formula & case & theory & remark & A$_{iso}$(¹³C) [MHz] & ¹³C anisotropic hyperfine parameter b (A∥ = a + 2b) [MHz] & net spin within the atom's Voronoi cell [electrons] \\
\hline
4H-SiC & (C$_\text{i}$ + N$_\text{i}$) complex, 4H polytype, charge 0, spin 1/2, about C1 symmetry, nucleus: C with 1 C at 1.43 Å and 3 Si at 1.85 to 1.90 Å, 1.43 Å from the atom with the most spin & PBEsol on HSE06 geometries & this charge is never the stable one & -8.01 & 6.31 & 0.068 \\